| crystal | space group | case | method | remark | result |
|---|---|---|---|---|---|
| ZrTi3Ge3Si5 | P2 | point defect Al_Ge (next to 2 Ge, 7 Si, 3 Ti and 2 Zr), 1 in 9 | HSE06 | - | density of states within about 0.4 eV of the Fermi level 0.307 states/eV per atom |
| Sc2C | P-3m1 | vanadium on the Sc site, 1 in 18 | rev-vdW-DF2 | - | density of states within about 0.4 eV of the Fermi level 0.913 states/eV per atom |
| Ge2SiC | Pm | - | SG4 | doubtful: the average over energy may be far from the value at the Fermi level itself, and can even change the other way | density of states within about 0.4 eV of the Fermi level 0.095 states/eV per atom |
| Sr3Cu2Zn2As4 | P-3m1 | - | HSE12 | - | density of states within about 0.4 eV of the Fermi level 0.004 states/eV per atom |
| YCo2Ga2 | Cmme | - | HSE06 | - | density of states within about 0.4 eV of the Fermi level 0.436 states/eV per atom |
| PuRu3C | Pm-3m | point defect Hf_Pu, 25% Hf | WC | - | density of states within about 0.4 eV of the Fermi level 1.357 states/eV per atom; spin polarisation near the Fermi level 70.42 %; net spin moment of the cell 11.66 μB; largest spin moment on one atom 4.244 μB |
| Hf5Rh4Zn | P4/mmm | Zr substituting for Hf (site 1 of 3), 1 in 20 | r2SCAN+D3(BJ)+SOC | - | density of states within about 0.4 eV of the Fermi level 0.707 states/eV per atom |
| Mg3Sc2Ru | P4/mmm | point defect Cd_Mg (next to 12 Mg), 1 in 27 | r2SCAN | - | density of states within about 0.4 eV of the Fermi level 0.416 states/eV per atom |
| Zn2Al3 | P-3m1 | point defect Zn_Al (q = 0) (next to 6 Al and 6 Zn), 35-atom cell | r2SCAN | - | density of states within about 0.4 eV of the Fermi level 0.347 states/eV per atom |
| Fe3O4 | Amm2 | Ga substituting for Fe (site 1 of 2), 1 in 18 | r2SCAN+rVV10 | - | density of states within about 0.4 eV of the Fermi level 0.243 states/eV per atom; spin polarisation near the Fermi level -19.13 %; net spin moment of the cell 5.003 μB; largest spin moment on one atom 3.895 μB |
| SrPtCuZn | R3m | - | HSE06 | doubtful | density of states within about 0.4 eV of the Fermi level 0.311 states/eV per atom |
| CaNi2O5 | Pmmn | - | HSE06 | - | density of states within about 0.4 eV of the Fermi level 0.002 states/eV per atom; largest spin moment on one atom 0.846 μB |
| MgYCu | Pbcm | Al substituting for Mg, 1 in 8 | HSE06 | - | density of states within about 0.4 eV of the Fermi level 0.533 states/eV per atom |
| Zr3Pd2Al | P4/mmm | point defect Ta_Zr (next to 4 Al, 4 Pd and 4 Zr), 1 in 12 | PBEsol | - | density of states within about 0.4 eV of the Fermi level 0.854 states/eV per atom |
| Hf2VCN2 | P3m1 | - | PBEsol | - | density of states within about 0.4 eV of the Fermi level 0.397 states/eV per atom |
| MnCoPd3Ni3 | P4mm | point defect Zn_Ni (next to 2 Co, 2 Mn, 6 Ni and 2 Pd), 1 in 12 | AM05 | - | density of states within about 0.4 eV of the Fermi level 1.180 states/eV per atom; spin polarisation near the Fermi level -49.96 %; net spin moment of the cell 32.34 μB; largest spin moment on one atom 3.513 μB |
| Pd8In | I4/mmm | - | vdW-DF-C09 | - | density of states within about 0.4 eV of the Fermi level 1.143 states/eV per atom |
| Pt2Si3 | P63/mmc | - | HSE03 | - | density of states within about 0.4 eV of the Fermi level 0.232 states/eV per atom |
| Hf4AlP | P4/mcc | point defect Y_Hf, 1 in 16 | HSE06 | - | density of states within about 0.4 eV of the Fermi level 0.483 states/eV per atom |
| Y8CoCu3S4 | Cm | - | r2SCAN | - | density of states within about 0.4 eV of the Fermi level 0.610 states/eV per atom; energy of mixing from Y2CuS and Y2CoS in the Cmcm structure 21.18 meV/atom |
| Zr2GaC | R3m | point defect In_Ga, 1 in 7 | r2SCAN+SOC | - | density of states within about 0.4 eV of the Fermi level 0.366 states/eV per atom |
| Sc3Sb2Te | P63/mmc | - | r2SCAN | - | density of states within about 0.4 eV of the Fermi level 0.405 states/eV per atom |
| CsCl-type RuSi | Pm-3m | Ag substituting for Si, 1 in 16 | r2SCAN | - | density of states within about 0.4 eV of the Fermi level 0.210 states/eV per atom |
| Ca2Ir3NiGe4 | C222 | point defect Sn_Ge (site 1 of 3), 1 in 12 | r2SCAN | - | density of states within about 0.4 eV of the Fermi level 0.531 states/eV per atom |